Simulation summary

bare Ru(0001), reaction Hf(MeCp)2Me(OMe) → C14H19HfO* + H* (by C-H scission; Hf(MeCp)2Me(OMe) = methoxo(methyl)bis(methylcyclopentadienyl)hafnium) at a full inhibitor layer of bis(dimethylamino)dimethylsilane (bound by SiMe2(NMe2)2 → SiC6H17N2* + ½ H2; 1.9 per nm²), less one molecule per cell,, 1.57 nm² cell by rev-vdW-DF2//r2SCAN+rVV10 (remark: not checked against measurements) => TS energy relative to separated reactants -0.60 eV, activation barrier relative to the adsorbed state 0.55 eV, ΔE‡ shift of the TS level by the inhibitor (inhibited − uninhibited, best site on each) 1.13 eV, E(adsorbed products) − E(separated reactants) -1.34 eV
a-Si<sub>3</sub>N<sub>4</sub> with 4.3 NH<sub>2</sub>/nm² and 4.3 NH/nm², reaction N-H* + Hf(NEtMe)4 → N-Hf(NEtMe)3* + HNEtMe (Hf(NEtMe)4 = tetrakis(ethylmethylamido)hafnium) at a full inhibitor layer of acetylacetone (enol) (bound by Hacac + NH2* → C5H7O2* + NH3; 3.4 per nm²), less one molecule per cell,, in-plane cell area 1.16 nm² by HSE06-D3(BJ)//r2SCAN+rVV10 (remark: not checked against measurements; from a constrained structure, not a true saddle; its edge-sharing tetrahedra may be unusually reactive; one patch of a glass that a learned potential made; the slab has a lower form) => TS energy relative to separated reactants 1.67 eV, ΔE‡ shift of the TS level by the inhibitor (inhibited − uninhibited, best site on each) 2.57 eV
a-HfO<sub>2</sub> with a surface OH coverage of 6.7 per nm², reaction [C2H3O2]* + HfCp2Cl2 → Cl* + [C2H3O2]Hf(C5H5)2Cl* (HfCp2Cl2 = dichlorobis(cyclopentadienyl)hafnium) at a full inhibitor layer of acetic acid (bound by AcOH + OH* → C2H3O2* + H2O; 6.7 per nm²), in-plane cell area 1.19 nm² by HSE06-D3(BJ)//r2SCAN+rVV10 (remark: not checked against measurements; a higher saddle may lie on the way; an unconfirmed saddle; one patch of a glass that a learned potential made) => TS energy relative to separated reactants 0.35 eV, activation barrier relative to the adsorbed state 1.33 eV
bare TiN(100), reaction Mo(C6H6)2 → C12H11Mo* + H* (by C-H scission, on the surface's metal atoms) at a full inhibitor layer of acetic acid (bound by AcOH → C2H3O2* + ½ H2; 5.6 per nm²), 1.78 nm² cell by optB88-vdW//r2SCAN+rVV10 (remark: not checked against measurements; a structure isn't fully relaxed; from a constrained structure, not a true saddle) => TS energy relative to separated reactants 3.89 eV, ΔE‡ shift of the TS level by the inhibitor (inhibited − uninhibited, best site on each) 3.58 eV
a-SiO<sub>2</sub> with a surface OH coverage of 4.1 per nm², reaction O-H* + HfCp2Cl2 → O-Hf(C5H5)Cl2* + CpH (HfCp2Cl2 = dichlorobis(cyclopentadienyl)hafnium) at a full inhibitor layer of (dimethylamino)trimethylsilane (bound by SiMe3(NMe2) + H* → SiC3H9* + C2H7N; 2.8 per nm²), less one molecule per cell,, in-plane cell area 1.45 nm² by r2SCAN+rVV10 (remark: not checked against measurements; one patch of a glass that a learned potential made; the slab has a lower form) => TS energy relative to separated reactants 1.20 eV, activation barrier relative to the adsorbed state 2.04 eV, ΔE‡ shift of the TS level by the inhibitor (inhibited − uninhibited, best site on each) 1.12 eV, E(adsorbed products) − E(separated reactants) 0.09 eV, overall reaction energy, separated reactants to separated products 0.10 eV
W(110) (clean surface), reaction Hf(OtBu)4 → C16H35HfO4* + H* (by C-H scission; Hf(OtBu)4 = tetrakis(tert-butoxo)hafnium) at a full inhibitor layer of 3-hexyne (bound by hexyne → C6H9* + ½ H2; 3.4 per nm²), less one molecule per cell,, in-plane cell area 1.48 nm² by r2SCAN+rVV10 (remark: not checked against measurements; an unconfirmed saddle) => TS energy relative to separated reactants 0.01 eV, activation barrier relative to the adsorbed state 1.08 eV, ΔE‡ shift of the TS level by the inhibitor (inhibited − uninhibited, best site on each) 2.92 eV
a-Al<sub>2</sub>O<sub>3</sub> with a surface OH coverage of 7.2 per nm², reaction Mo(CO)6 → Mo(CO)5* + CO at a full inhibitor layer of isopropanol (bound by iPrOH + OH* → C3H7O* + H2O; 3.6 per nm²), in-plane cell area 1.11 nm² by rev-vdW-DF2//r2SCAN+rVV10 (remark: not checked against measurements; a surface atom is drawn up, over an unknown barrier; from a constrained structure, not a true saddle; one patch of a glass that a learned potential made; the slab has a lower form) => TS energy relative to separated reactants 4.06 eV, activation barrier relative to the adsorbed state 4.38 eV
bare Cu(111), reaction RuO4 → RuO3* + O* at a full inhibitor layer of (dimethylamino)dimethyl(octyl)silane (bound by SiMe2(nOct)(NMe2) → SiC12H28N* + ½ H2; 1.3 per nm²), 1.48 nm² cell by rev-vdW-DF2//r2SCAN+rVV10 (remark: not checked against measurements) => TS energy relative to separated reactants -2.03 eV, activation barrier relative to the adsorbed state 0.86 eV, ΔE‡ shift of the TS level by the inhibitor (inhibited − uninhibited, best site on each) -0.24 eV, E(adsorbed products) − E(separated reactants) -2.08 eV
a-Si<sub>4</sub>O<sub>5</sub>N<sub>2</sub>, reaction Si-O + NH3 → Si-NH2 + H-O of one molecule with one Si-O bond, site selected as typical, Si–O distance 1.62 Å, first shell of 3 O and 1 N for the attacked Si and 2 Si for the leaving O, Si–O–Si = 124° by rev-vdW-DF2 on r2SCAN+rVV10 geometries (remark: barely checked against measurements; a learned potential made the glass; probably about 0.2 eV too low, to judge by coupled cluster on molecules; the attacked bond doesn't fully break) => barrier height ΔE‡ relative to the infinitely separated molecule and glass 2.16 eV, transition-state energy above the molecule's lowest state beside the bond 2.33 eV
amorphous Si2N2O, reaction Si-O + H2 → Si-H + H-O of one molecule with one Si-O bond, at one 1.65 Å bond picked as typical, with the attacked Si bonded to 1 O and 3 N, and the leaving O to 2 Si at an angle of 115° to the bond by r2SCAN+rVV10 (remark: barely checked against measurements; a learned potential made the glass; probably about 0.2 eV too low, to judge by coupled cluster on molecules) => barrier height ΔE‡ relative to the infinitely separated molecule and glass 3.12 eV, transition-state energy above the molecule's lowest state beside the bond 2.61 eV
hydroxylated anatase TiO<sub>2</sub>(001) (4.7 terminal OH nm⁻²), reaction O-H* + SiCl4 → O-SiCl3* + HCl (first ligand exchange), in-plane supercell area 1.28 nm² by RPBE//r2SCAN+rVV10 (remark: r2SCAN+rVV10 missed its lab check on barriers; a lower path may exist; the saddle covers only part of the step) => transition state energy with respect to the isolated reactants 1.30 eV, reverse reaction barrier relative to the adsorbed product state 1.29 eV
a-Zr<sub>2</sub>Al<sub>2</sub>O<sub>7</sub>, reaction Al-O + NH3 → Al-NH2 + H-O of one molecule with one Al-O bond, at one typical 1.85 Å bond of the attacked AlO6 unit, leaving O shared by 2 Al and 1 Zr, its other bonds at 111° and 114° to this one by r2SCAN on r2SCAN+rVV10 geometries (remark: barely checked against measurements; a learned potential made the glass; other bonds change too; probably about 0.2 eV too low, to judge by coupled cluster on molecules; the search is unsure in glasses with a metal; the attacked bond doesn't fully break) => barrier height ΔE‡ relative to the infinitely separated molecule and glass 2.87 eV, transition-state energy above the molecule's lowest state beside the bond 0.27 eV